Q: What does HSE06 give for monoclinic HfGeZrTiO8 (space group P2) (remark: doubtful: it includes the strain energy of another functional's geometry)?
A: The mixing energy relative to Hf2ZrTiO8 and Ge2ZrTiO8 in the P2 structure is 7.359 meV atom⁻¹.